Calculated properties

We ran DFT (r2SCAN) on Al in Fm-3m (uniaxial tension along [111] superimposed on a constant hydrostatic pressure of 8 GPa, other stress components relaxed, stress and strain relative to the hydrostatic state) (remark: past the first instability in r2SCAN) and found that its length of the most stretched Al–Al bond at 35% tensile strain is 3.395 Å.